Computed values

| compound | symmetry | system | method | remark | result |
|---|---|---|---|---|---|
| the gas-phase dissociative electron attachment e⁻ + LaCl2(NEtMe) → LaCl2 + NEtMe⁻ | - | - | CCSD(T)//ωB97X-D3(BJ) | not checked against measurements | reaction threshold energy from thermochemistry at 0 K 3.25 eV |
| cubic Ni | Fm-3m, #225 | sheared along [110] on (001), cell otherwise free to relax | RPBE | the same calculation in PBEsol missed its lab check; in PBEsol an instability sets in before the peak | ideal shear strength (first maximum of the true stress) 15.7 GPa |
| a-In–Ga–Zn–O with cation ratio In:Ga:Zn = 1:4:1 | - | O atom (neighbours Ga at 1.80 Å (which has 4 O), Ga at 1.85 Å (4 O), Ga at 1.93 Å (5 O)), sample 7, generated by quenching, no defect introduced | r²SCAN | not checked against measurements; a learned potential made the glass | O 1s binding energy shift in the initial-state approximation, relative to the O mean in the pristine film 0.52 eV |
| a single W adatom on Au(111) under 1.5% of biaxial tension | - | - | transition-state theory on RPBE with r²SCAN+rVV10's prefactor | not checked against measurements; the adatom is metastable, as it's lower once it enters or rearranges the surface | jump rate per path along the easiest diffusion direction at 25 °C 4.3e+10 s⁻¹; jump rate per path along the easiest diffusion direction at 100 °C 9.6e+10 s⁻¹ |
| rutile SnO₂ | - | C_O defect, m = 0 μB (q = +4) and 1 μB (q = +3), metastable geometry for q = +4 and +3 | HSE06 | it has rearranged away from the named sites; one charge is never the lowest (negative U); the same atoms are lower as another defect | charge-state transition level (4+/3+) referenced to the VBM 1.90 eV; charge-state transition level (4+/3+) under the CBM 0.96 eV |
| bixbyite In₂O₃ | - | C_O defect, net spin moment: 1 μB for charge +5, 0 μB for charge +4, metastable defect configuration for charge +4 | r²SCAN | it has rearranged away from the named sites; one charge is never the lowest (negative U); the same atoms are lower as another defect; an unsure charge correction; the host also self-traps holes; from an extrapolated curve; such barriers missed their lab check, and real ones can be far lower | ΔEb for h⁺ capture (Marcus), initial charge state +4 0.01 eV |
| interstitial Mn in amorphous HfO₂ | - | EF at midgap | DD-PBE0 on r²SCAN geometries | not checked against measurements; a learned potential made the glass | energetically favored charge state 2 e |
| amorphous In-Ga-Zn oxide (In:Ga:Zn = 5:1:6) | - | In atom (bonded to 6 O; 2.89 Å from the defect) at two interstitial H from a split H2 (charge 0; as one H on metal and a hydroxyl; the metals nearest to either H are Zn at 1.7 Å, Zn at 1.8 Å, In at 2.7 Å, Zn at 2.7 Å and Zn at 2.7 Å) | LAK on r²SCAN geometries | such values missed their lab check, which had only other elements; a learned potential made the glass | quadrupole coupling constant C_Q of ¹¹⁵In -137 MHz |
| C interstitial near the polar-face interfaces of SiO₂ on 4H-SiC, model 3 | - | 1.3 Å into the amorphous SiO₂ from interface 1, the Si face, (0001), of 4H-SiC against SiO₂, bonded to 1 O + 1 Si at charge +2, bonded to 1 O + 2 Si at charge -2 | HSE06 | one site in one model; this method missed its lab check | Fermi contact coupling of 17O at the atom carrying the most spin, charge state +1 -28.9 MHz |
| the gas-phase dissociation Cu(OH)(iPr-amd) → Cu(OH) + iPr-amd | - | iPr-amd: N,N'-diisopropylacetamidinato | B2GP-PLYP-D3(BJ)//ωB97X-D3(BJ) | not checked against measurements | BDE at 0 K 2.36 eV |
| aqueous-phase Si–C scission by F⁻ in the SiF₃-CH₂CH₂SiH₃ cluster model of SiC or SiCO | - | 3 added explicit waters, c(etchant) = 1 mol/L, along the associative path | ωB97M-V/SMD//B3LYP-D4 | this method missed its lab check; the change with temperature is unreliable | ΔG‡ at 80 °C (maximum rise in G from the reactants or any prior on- or off-path minimum) 131.9 kJ mol⁻¹; log10 of the pseudo-first-order Eyring rate constant per bond in s⁻¹ at 80 °C and 1 mol/L etchant -6.6 |
| net reaction Pt(CH₃)₂(CO)₂(gas) + 7 H₂O₂(gas) → Pt(solid) + 2 CO₂(gas) + 2 CO(gas) + 10 H₂O(gas) | - | - | ωB97M(2) with measured sublimation enthalpies | the same calculation in ωB97M-V missed its lab check | ΔH(298 K) of reaction -23.10 eV |